{"compound": "NaHSe", "space_group": "P21/m", "system": "+2.25% shear strain between [001] and [010]", "method": "HSE06", "calculated energy band gap [eV]": 3.48}
{"compound": "Sc₂CF₂", "space_group": "R3̄m", "method": "r²SCANh", "calculated energy band gap [eV]": 1.85}
{"compound": "Pb₃CdS₂Se₂", "space_group": "R3̄m", "method": "HSE06", "calculated energy band gap [eV]": 1.01}
{"compound": "Sc₇BiO₄Te₈", "space_group": "I4mm", "method": "r2SCAN", "calculated energy band gap [eV]": 0.00}
{"compound": "LiCu₂AgZrSe₄", "space_group": "P4̄2m", "system": "+4.5% shear strain between [001] and [100]", "method": "HSE06", "calculated energy band gap [eV]": 2.43}
{"compound": "alpha-cristobalite germania", "system": "+1.6% biaxial strain in the (100) plane", "experimental value": "unstrained GeO2 (rutile, P42/mnm): band gap 4.6 eV", "method": "AK13", "calculated energy band gap [eV]": 5.09}
{"compound": "GdLu₅N₆", "space_group": "C2/m", "method": "HSEsol", "calculated energy band gap [eV]": 0.50}
{"compound": "Ag₂AlGaSe₄", "space_group": "I4̄", "system": "-1.6% biaxial strain in the (001) plane", "method": "SCAN", "calculated energy band gap [eV]": 1.18}